Within r2SCAN+rVV10, the reaction I(g) → I(surface) on initially bare Ge(100), with buckled dimers (p(2×2)), after adsorbing 12.5 I per nm² (1.28 nm² cell) (remark: this method missed its lab check on metals; a lower structure may exist; a rebuilt layer, which a real surface needn't reach) is found to have a mean reaction energy between zero coverage and this coverage of -2.04 eV.
The reaction HI(g) → I(surface) + 1/2 H2(g) on ZrN(100) slab, initially bare, with I surface coverage of 2.4 atoms per square nanometre (0.84 nm² cell) was studied in r2SCAN+rVV10 (remark: not checked against measurements), where its mean reaction energy between zero coverage and this coverage equals -2.65 eV.